bare Ru(0001), C atom (bonded to 3 H and C) of intact adsorbed Si(nPr)Cl3, coverage 0.99 per nm²; PBEsol ΔSCF on r²SCAN+rVV10 geometries (remark: not checked against measurements; at best metastable, as a reacted form is lower); core-level C 1s binding-energy shift (relative to C bonded to 3 H and C in gaseous Si(nPr)Cl3, after adding the adsorbate-free surface's work function) -1.24 eV
α-cristobalite SiO2(101) with 4.9 single silanols per nm², C atom (in C4H8O; bonded to 2 H and 2 C; one of 2 alike) of reacted butanal (turned into C4H9O2 (with OH from the slab, on Si)), coverage 0.61 per nm²; PBEsol ΔSCF on r²SCAN+rVV10 geometries (remark: not checked against measurements; other products may be lower); core-level C 1s binding-energy shift (relative to C bonded to 2 H and 2 C in gaseous butanal, 1.52 and 1.52 Å from its heavy neighbours) -0.79 eV